DFT results

formula & space group & method & remark & energy of hydrolysis to H2S [eV per H₂O] \\
\hline
LiRhS$_{2}$ & P3m1 & r2SCANh & the crystal is unstable & -0.18 \\